Computed values

[LAK on r2SCAN geometries] a-InGaZnO (In:Ga:Zn = 1:2:1), In atom (neighbours O at 2.07, 2.11, 2.21, 2.23 and 2.28 Å; nearest metal Ga at 2.98 Å; 3.61 Å from the defect) at an O vacancy holding one H (charge 0; as H on metal; the missing O was bonded to 1 In and 2 Ga; nearest metals Ga at 1.9 Å, In at 2.6 Å, Ga at 2.7 Å, In at 3.0 Å and In at 3.6 Å) (remark: a learned potential made the glass; this form is never the stable one in HSE06): atomic s spin population ρs in the PAW sphere = 0.001 electrons, p-electron spin moment of the atom within its PAW sphere = -0.001 electrons, d spin density integrated over the atom's PAW sphere = 0.001 electrons
[transition-state theory on optB88-vdW//r2SCAN+rVV10] amorphous Al2O3 film surface with an areal OH density of 7.2/nm², reaction O-H* + MoOCl4 → O-MoOCl3* + HCl at a full inhibitor layer of ethanol (bound by EtOH + OH* → C2H5O* + H2O; 5.4 per nm²), less one molecule per cell,, at a gas pressure of 10 Pa, in a 1.11 nm² simulation cell (remark: not checked against measurements; from a constrained structure, not a true saddle; one patch of a glass that a learned potential made; the slab has a lower form; with estimated vibrations): log k (base 10, k in s⁻¹) for the surface reaction from the adsorbed state at 400 °C = -2.1
[scalar-relativistic ωB97M-V] isolated system of one neutral platinum atom and one neutral gold atom, state: lowest found, energy reference: free atoms (remark: not checked against measurements; lacks spin-orbit coupling, which matters here): interatomic potential energy U(r) at r = 2 Å = 1.137 eV, interatomic potential energy U(r) at r = 2.2 Å = -1.368 eV, interatomic potential energy U(r) at r = 2.4 Å = -2.123 eV
[HISS] normal Zr-O bond near the interface of a-ZrO2 on a-SiO2, 2.1 Å into the amorphous ZrO2 from interface 1, total charge 0, reaction: Zr-O + H2 → Zr-H + H-O (remark: one path at one site in one model; not checked against measurements): Ea,fwd = 2.25 eV, backward barrier = 0.37 eV, reaction energy = 1.88 eV
[HSE06 ΔSCF on r2SCAN+rVV10 geometries] α-cristobalite SiO2(101) with 4.9 single silanols per nm², C atom (in a molecule with no bond to the surface; bonded to 2 O and C) of intact adsorbed EtCOOH, coverage 0.61 per nm² (remark: its lab check passed, but had no case like this): binding energy Eb of the carbon 1s level with respect to the vacuum level of the surface without adsorbates (calibrated to one measured line) = 295.13 eV
[ωB97M-V//ωB97X-D3(BJ)] gaseous GaCl3(AsH3), name: (arsine)trichlorogallium (remark: DFT may falsely share the charge between the ion's pieces): negative of the cation's reorganisation energy from the neutral geometry (cation fragments into a loose complex) = -1.23 eV
[B2GP-PLYP-D3(BJ)//ωB97X-D3(BJ)] gas-phase ion-pair formation e⁻ + GaMe2(NCO) → GaMe2⁺ + NCO⁻ + e⁻ (remark: not checked against measurements): thermodynamic threshold (T = 0 K) = 7.11 eV
[rev-vdW-DF2] solid Cu(C7H10)(C5F7O2) (C7H10 has SMILES C=C(C)C#CCC, C5F7O2 has SMILES O=C(C(F)=C([O-])C(F)(F)F)C(F)(F)F), molecular crystal, space group P21/c, Z = 4 in the primitive cell (remark: this method missed its lab check on differences between like compounds): zero-point energy contribution to the sublimation enthalpy = -3.6 kJ mol⁻¹
[RPBE ΔSCF on r2SCAN+rVV10 geometries] clean Rh(111), O atom (bonded to H, and to 3 Rh of the surface) of intact adsorbed OH, areal coverage of 1.01 per square nanometer (remark: not checked against measurements): O 1s CLS relative to O coordinated to 2 H in an isolated H2O molecule, with the pre-adsorption surface work function added = -3.62 eV
[transition-state theory on r2SCAN+rVV10] amorphous Si3N4, surface groups: 4.3 NH2/nm² + 4.3 NH/nm², HfI4 adsorbed on a full inhibitor layer of acetic acid (bound by AcOH + NH2* → C2H3O2* + NH3; 4.3 per nm²), at a gas pressure of 10 Pa, in a 1.16 nm² simulation cell (remark: not checked against measurements; one patch of a glass that a learned potential made; the slab has a lower form; with estimated vibrations): lg θeq for molecular adsorption at 250 °C, with no reactions considered = -1.4
[RPBE on rescaled r2SCAN geometries] MoP in #187, free-standing (0001) nanofilm (thickness 1.75 nm), 11-atomic-layer slab, Mo termination on both surfaces, ordered H overlayer adsorbed on the upper one at a coverage of 5.5 atoms/nm²: DOS at EF per conductor atom = 0.576 states/(eV atom)
[HSE06] β-Ga2O3 in C2/m, Hg on Ga's site, on the Ga site with 6 O neighbours at a mean 2.00 Å, net spin 1 μB at charge 0 and 0 μB at charge -1 (remark: the host also self-traps holes; from an extrapolated curve; such barriers missed their lab check, and real ones can be far lower): classical activation energy for hole capture at charge -1, from the CC diagram = 0.17 eV
[HSE06-D3(BJ)//r2SCAN+rVV10] amorphous HfO2 film surface with an areal OH density of 6.7/nm², reaction O-[C6H11]* + Ru(EtCp)2 → O-Ru(EtCp)* + [C6H11]EtCp (Ru(EtCp)2 = bis(ethylcyclopentadienyl)ruthenium) at a full inhibitor layer of 3-hexyne (bound by hexyne + H* → C6H11*; 2.5 per nm²), less one molecule per cell,, 1.19 nm² supercell (remark: not checked against measurements; one patch of a glass that a learned potential made): energy of the transition state with respect to the separated reactants = 2.72 eV, final-state energy with products adsorbed, relative to reactants at infinite separation = 1.81 eV, net reaction energy with reactants and products at infinite separation = 2.84 eV
[ωB97M-V//r2SCAN+rVV10] SiMe3Cl adsorbed on bare rutile SnO2(110), coverage 0.78 × 10¹⁴ cm⁻², molecular state (remark: not checked against measurements; depends on the slab's thickness; at best metastable, as a reacted form is lower in r2SCAN+rVV10): ΔE_ads (negative means binding) = -1.40 eV
[r²SCAN] N_O in amorphous In-Zn oxide (In:Zn = 1:3), O site with initial bond lengths O–In = 2.08, 2.11, 2.35 Å and O–Zn = 2.15 Å (remark: a learned potential made the glass; not checked against measurements, and a related check on crystals missed; one site in one model): (+1/-1) thermodynamic transition level above the valence band edge = 1.33 eV
[ωB97M-V//ωB97X-D3(BJ)] gaseous IrO2Cl2, name: dichlorodioxoiridium: multiplicity of the electronic ground state = 2